Computed values

At the RPBE//r²SCAN+rVV10 level, the reaction CH3* + H* → CH4(g) (recombinative desorption) at two neighbouring rebonded atoms at a step's foot (Si-CH3 and Si-H) on stepped silicon (001)-(2×1) surface, rebonded SB edge structure, all other surface sites capped by Cl (4.73 nm² surface cell) (remark: r2SCAN+rVV10 missed its lab check on barriers; a state with two lone dangling bonds may have a lower, spin-polarized form) shows an E_a of 2.82 eV and a reverse activation barrier measured from the adsorbed final state of 0.88 eV.